First-principles data

When TiV5Sb2 (P-4m2) is calculated with HSE06, the calculated band gap is 0.00 eV.
When CaSn2Te3 (P-3m1) is calculated with DD-RSH-CAM, the calculated band gap is 0.84 eV.
When HfAgPtPd (Pmmm) is calculated with PBEsol (remark: without LO-TO splitting), the highest zone-center phonon frequency is 194 cm-1.
When Zn5STe4 (I-4) is calculated with LDA, the elastic Debye temperature is 252.1 K.